First-principles data

| crystal | symmetry | method | result |
|---|---|---|---|
| InSc$_{3}$O$_{2}$ | Pmmn | r²SCAN | interband ε2 (0.5 eV) 19; interband ε2 (0.75 eV) 16; interband ε2 (1 eV) 16; interband ε2 (1.25 eV) 14; interband ε2 (1.5 eV) 14; interband ε2 (2 eV) 17 |
| Ga$_{2}$CuZr$_{2}$ | C2/m | r²SCAN | interband ε2 (3 eV) 11; interband ε2 (5 eV) 10 |
| NiRb$_{2}$Br$_{4}$Cl$_{2}$ | I4/mmm | r2SCAN+U+rVV10 | interband ε2 (3 eV) 3.0; interband ε2 (5 eV) 1.1 |
| Ca2Rh4CuSb3 | P-4m2 | r²SCAN | interband ε2 (0.5 eV) 51; interband ε2 (0.75 eV) 35; interband ε2 (1 eV) 34; interband ε2 (1.25 eV) 31; interband ε2 (1.5 eV) 22; interband ε2 (2 eV) 13 |
| Sn$_{2}$VNb$_{3}$C$_{2}$ | P3m1 | r²SCAN | interband ε2 (3 eV) 16; interband ε2 (5 eV) 15 |
| Ti2RhPt | P4/mmm | r²SCAN | interband ε2 (3 eV) 19; interband ε2 (5 eV) 11 |
| FeRuRhGa | F-43m | r²SCAN | interband ε2 (3 eV) 19; interband ε2 (5 eV) 7.4 |
| La3InO3 | C2/m | r²SCAN | interband ε2 (0.5 eV) 6.6; interband ε2 (0.75 eV) 2.9; interband ε2 (1 eV) 7.2; interband ε2 (1.25 eV) 4.0; interband ε2 (1.5 eV) 12; interband ε2 (2 eV) 8.7 |